{"compound": "4L-MoSe₂ in the AbA/CaC/BcB/CbC configuration", "system": "sites labeled bottom to top, uppercase for anions and lowercase for cations", "method": "optB86b-vdW", "remark": "not checked against measurements", "lattice constant a (taken from the isolated layer and kept fixed) [Å]": 3.291, "interlayer binding energy per interface [meV/Å^2]": 25.10, "dipole potential step (upper vacuum relative to lower vacuum) [mV]": 104.6, "vertical 2D polarization (up is positive) [pC/m]": 0.926}
{"compound": "[BiCl₂(H₂O)₆]⁺(aq) ⇌ [BiCl₂(OH)(H₂O)₂](aq) + 3 H₂O + H⁺(aq)", "method": "r2SCAN-D4/SMD//B3LYP-D4 with 12 explicit outer waters", "remark": "the same calculation in ωB97M-V/SMD missed its lab check; the method's mean absolute error on like measurements is 2.6 log units", "pKa (25 °C)": -1.8}
{"compound": "Ru(0001) with a quarter monolayer of atomic oxygen adsorbed at hcp hollows in a (2×2) arrangement", "system": "C atom (bonded to 3 C and Ru; one of 3 alike) of intact adsorbed (2,4-dimethylpentadienyl)(ethylcyclopentadienyl)ruthenium, coverage = 0.99/nm2", "method": "r2SCAN on r2SCAN+rVV10 geometries", "C Bader charge (ground state) [e]": -0.09, "net Bader charge of the core-ionized carbon atom, core-hole charge included [e]": -1.21, "increase in the adsorbate's Bader electron population with the core hole (an overestimate of the charge transfer)": 0.73, "range of initial-state C 1s core-level shifts among like atoms (max − min) [eV]": 0.15}
{"compound": "substitutional W on the Ti site at the 180° domain wall lying in the (100) plane of tetragonal PbTiO₃", "system": "biaxially clamped to SrTiO₃ along a and b, defect charge state +2, located at (0.5, 0.5, 0.5) of the paraelectric parent cell, periodic wall area 65 Å² per defect, wall moved without bending", "method": "LDA on r2SCAN+rVV10 geometries", "remark": "not checked against measurements; may not be converged with the cell's length", "domain-wall motion barrier without the defect, for the same wall area [eV]": 0.360}